Computed values

## NaAg3Ge2S6 [P1]
r2SCAN0 results
remark: doubtful: it includes the strain energy of another functional's geometry
energy relative to the composition-weighted average of Ag<sub>2</sub>GeS<sub>3</sub> and Na<sub>2</sub>GeS<sub>3</sub> in their Cmc21 forms: 7.094 meV/atom